DFT results

With HSE06, we obtain for iron substituting for indium in bixbyite indium(III) oxide (space group Ia-3) (charge +2, spin 3/2, on the In site with 6 O at a mean 2.18 Å, about S6 symmetry, nucleus: In with 6 O at 2.10 to 2.33 Å, 3.33 Å from the atom with the most spin, mean of 6 alike) (remark: the sign means little, as η is near 1) a ¹¹⁵In nuclear quadrupole coupling constant of 178 MHz and an asymmetry parameter η of 0.98.